First-principles data

Task: estimate the RPBE//rev-vdW-DF2 result for the reaction MoCp2Cl2* + B* → MoCp2Cl* + BCl* on Mo(110) (remark: the barrier may be far too high, as the path may not begin at the reactant's lowest pose).
Answer: activation barrier from the separately adsorbed reactants 1.25 eV

Q: What does rev-vdW-DF2 give for the reaction CH2C(C)C(C)CH2O* + O* → CH2C(C)C(C)CHO* + OH* on Ru(0001) (remark: this method missed its lab check)?
A: The activation barrier from the separately adsorbed reactants is 1.79 eV.